Calculated properties

Mg3CdO2S2 (space group C2)
functional: PBEsol
calculated band gap: 1.75 eV

WCo (space group Pmma), +1.5% biaxial strain in the (001) plane
functional: r²SCAN+rVV10
calculated band gap: 0.00 eV

Cu₂SrZr (space group P4/mmm)
functional: HSE06
calculated band gap: 0.00 eV

BaMgAl (space group I4/mmm), -2% uniaxial strain along [110]
functional: HSE06
calculated band gap: 0.00 eV

O₆SbScSr₂ (space group R3̄)
functional: LC-ωPBE
calculated band gap: 11.74 eV

CaIn2Ge2 (space group P-3m1)
functional: OFR2
calculated band gap: 0.00 eV

CdMnCr4Se8 (space group F-43m)
functional: HSE06
calculated band gap: 1.18 eV

Ag₂BaGeSSe₃ (space group P1)
functional: CAM-B3LYP
calculated band gap: 3.75 eV

NO₃Tl (space group R3m)
functional: r²SCAN
remark: doubtful: it relaxed to a cell whose proportions differ from the given one's by over 8%
calculated band gap: 3.38 eV

Br₂CsF₂Rb (space group I4mm), at 4 gigapascals
functional: optPBE-vdW
calculated band gap: 2.24 eV

Ca₂F₂Te (space group I4/mmm)
functional: LDA
calculated band gap: 1.54 eV

CHf₂N₂Ti (space group Imm2)
functional: WC
calculated band gap: 0.00 eV

Ga5P4Sb (space group Cm)
functional: HSE06
calculated band gap: 1.50 eV

AuCa₂Pd (space group Fm3̄m)
functional: HSE06
calculated band gap: 0.00 eV

Al₃B₂GaP₆ (space group P3m1), lattice fixed to that of GaAl₃B₂As₆
functional: r²SCAN0
calculated band gap: 2.30 eV

BiPb₂SbSe₅ (space group Cm), lattice fixed to that of Sn₂BiSbSe₅
functional: SCAN
calculated band gap: 0.24 eV